First-principles data

Q: What does r2SCAN+rVV10 give for the reaction H2O(g) → OH* + H* (dissociative adsorption; OH goes to the Ga atom and H to the P atom) at two bonded surface atoms (bare Ga and bare P) on pristine (110) facet of GaP (simulation cell of area 1.25 nm²)?
A: The d_O–Ga (newly formed bond, final state) is 1.81 Å and the d_H–P (newly formed bond, final state) is 1.42 Å.